* hydroxylated monoclinic HfO2(-111) surface with 2.3 terminal and 2.3 bridging OH groups per nm², reaction Ru(tmm)(CO)3 → RuC7H6O3* (in which the surface's O-H bond parts; Ru(tmm)(CO)3 = tricarbonyl(trimethylenemethane)ruthenium), supercell area of 1.31 nm²: r2SCAN+rVV10 Bader atomic charge of the O atom taking part in the reaction, at the transition state -1.23 e, Bader atomic charge of the H atom taking part in the reaction, at the transition state 0.65 e, Bader atomic charge of the C atom taking part in the reaction, at the transition state 1.06 e
* w-CoO(0001) with a bridging OH density of 5.7 × 10¹⁴ cm⁻² (Co native oxide model), reaction Ru(tmm)(CO)3 → C7H5O3Ru* + H* (by C-H scission; Ru(tmm)(CO)3 = tricarbonyl(trimethylenemethane)ruthenium) at a full inhibitor layer of ethanol (bound by EtOH + OH* → C2H5O* + H2O; 5.7 per nm²), supercell area of 1.40 nm²: r2SCAN+rVV10 (remark: an unconfirmed saddle; the inhibitors move aside, over an unknown barrier) Bader atomic charge of the O atom taking part in the reaction, at the transition state -1.28 e, Bader atomic charge of the Co atom taking part in the reaction, at the transition state 1.15 e, Bader atomic charge of the C atom taking part in the reaction, at the transition state -0.53 e, Bader atomic charge of the H atom taking part in the reaction, at the transition state 0.48 e
* amorphous WO3 with 4.1 OH per nm² (a model of tungsten's native oxide), reaction O-H* + Mo(MeCp)(CO)2(NO) → O-Mo(CO)2(NO)* + MeCpH (Mo(MeCp)(CO)2(NO) = dicarbonyl(methylcyclopentadienyl)(nitrosyl)molybdenum), 1.46 nm² cell: r2SCAN+rVV10 (remark: one patch of a glass that a learned potential made) Bader atomic charge of the O atom taking part in the reaction, at the transition state -1.00 e, Bader atomic charge of the H atom taking part in the reaction, at the transition state 0.38 e, Bader atomic charge of the Mo atom taking part in the reaction, at the transition state 1.52 e
* amorphous SiO2 with 4.1 OH per nm², reaction O-H* + HfCp(NMe2)3 → O-Hf(C5H5)(NMe2)2* + HNMe2 (HfCp(NMe2)3 = (cyclopentadienyl)tris(dimethylamido)hafnium) at a full inhibitor layer of CF3COOH (bound by CF3COOH + OH* → C2O2F3* + H2O; 3.4 per nm²), less one molecule per cell,, 1.45 nm² cell: r2SCAN+rVV10 (remark: one patch of a glass that a learned potential made; the slab has a lower form) Bader atomic charge of the O atom taking part in the reaction, at the transition state -1.53 e, Bader atomic charge of the H atom taking part in the reaction, at the transition state 0.58 e, Bader atomic charge of the Hf atom taking part in the reaction, at the transition state 2.34 e, Bader atomic charge of the N atom taking part in the reaction, at the transition state -1.23 e
* bare Mo(110), reaction MoO2Cl2 → MoOCl2* + O* at a full inhibitor layer of 1-octanethiol (bound by OctSH → C8H17S* + ½ H2; 5.9 per nm²), less one molecule per cell,, 1.54 nm² cell: r2SCAN+rVV10 (remark: the inhibitors move aside, over an unknown barrier; the reference layer relaxed to a lower form) Bader atomic charge of the O atom taking part in the reaction, at the transition state -1.13 e
* Ru (0001), bare, reaction [C7H5O2]* + Ru(tmm)(CO)3 → [C7H5O2]Ru(tmm)(CO)2* + CO (Ru(tmm)(CO)3 = tricarbonyl(trimethylenemethane)ruthenium) at a full inhibitor layer of benzoic acid (bound by PhCOOH → C7H5O2* + ½ H2; 1.9 per nm²), supercell area of 1.57 nm²: r2SCAN+rVV10 (remark: an unconfirmed saddle) Bader atomic charge of the O atom taking part in the reaction, at the transition state -1.17 e, Bader atomic charge of the Ru atom taking part in the reaction, at the transition state 0.86 e, Bader atomic charge of the C atom taking part in the reaction, at the transition state 1.15 e
* bare W(110), reaction [C4H7O]* + Mo(cht)(CO)3 → [C4H7O]Mo(cht)(CO)2* + CO (Mo(cht)(CO)3 = tricarbonyl(cycloheptatriene)molybdenum) at a full inhibitor layer of butanal (bound by butanal → C4H7O* + ½ H2; 4.0 per nm²), 1.48 nm² cell: r2SCAN+rVV10 (remark: a spectator ligand has slipped on or left its metal; an unconfirmed saddle) Bader atomic charge of the O atom taking part in the reaction, at the transition state -1.20 e, Bader atomic charge of the Mo atom taking part in the reaction, at the transition state 1.45 e, Bader atomic charge of the C atom taking part in the reaction, at the transition state 0.19 e
* amorphous Al2O3 surface with an OH density of 7.2 nm⁻², reaction C10H23Si* + H2 → C10H24Si + H* at a full inhibitor layer of (dimethylamino)dimethyl(octyl)silane (bound by SiMe2(nOct)(NMe2) + H* → SiC10H23* + C2H7N; 2.7 per nm²), supercell area of 1.11 nm²: r2SCAN+rVV10 (remark: crowded by its periodic images; one patch of a glass that a learned potential made; the slab has a lower form) Bader atomic charge of the O atom taking part in the reaction, at the transition state -1.53 e, Bader atomic charge of the Si atom taking part in the reaction, at the transition state 2.98 e